First-principles data

ωB97M-V//r2SCAN+rVV10 with a CCSD(T) cluster correction gives the reaction O-Sn(NMe2)3* + NH2 → O-Sn(NMe2)2(NMeCH2)* + NH3 (hydrogen abstraction by a radical; following O-H* + Sn(NMe2)4 → O-Sn(NMe2)3* + HNMe2; the grafted Sn is bonded to one O of the surface) on α-cristobalite SiO2(101) with 4.9 single silanols per nm² (1.63 nm² cell) (remark: not checked against measurements; a lower path may exist; depends on whether the radical takes a hydrogen bond) an activation barrier (from the adsorbed state) of 0.12 eV, a transition-state energy (relative to the separated reactants) of 0.13 eV, a reverse barrier (from the adsorbed products) of 1.40 eV and an overall barrier (largest rise from any state to a later one, desorption included) of 0.52 eV.
ωB97M-V//r2SCAN+rVV10 gives the etch step (*Ge)(*Si)(*SiH)SiH + HCl(g) → (*Ge)(*SiH)SiHCl + *SiH (HCl breaking the Si-Si back bond; Ge in place of one of the site's Si neighbours) on (2×1) Si(100) with H on every dimer atom, one each (1.18 nm² slab cell) (remark: r2SCAN+rVV10 missed its lab check on barriers; a higher saddle may lie on the way; other bonds change too) an activation barrier (from the adsorbed state) of 1.78 eV, a transition-state energy (relative to the separated reactants) of 1.59 eV, a reverse barrier of 1.90 eV and an overall barrier (largest rise from any state to a later one) of 1.78 eV.